Compound  Space group  Method  Result
La2GaSi  P21/m, No. 11  r²SCAN  gallium 4p occupation number per atom 2.2; centre of gravity of the occupied Ga 4p states with respect to the Fermi energy -1.90 eV; silicon 3p occupation number per atom 2.9; centre of gravity of the occupied Si 3p states with respect to the Fermi energy -2.15 eV
Mg3Rh4As  I4/mmm  r²SCAN  Rh 4d partial density of states at the Fermi level per eV per Rh atom 0.29; As 4s partial density of states at the Fermi level per eV per As atom 0.019; As 4p partial density of states at the Fermi level per eV per As atom 0.14
Y5FeAu2  Pbam, No. 55  r²SCAN  ΔHf -0.39 eV per atom
Y2IrSi3  Fmmm, No. 69  r²SCAN  average interband ε₂ between 800 and 2500 nm 21